Cs1 P2 Se6 Y1 (#149) by r2SCAN+rVV10 with independent particles and HSE06's gap → V_d 10.7
CsLiWO4 (I-4), (100) surface by DFT (r2SCAN) → ionisation energy 7.01 eV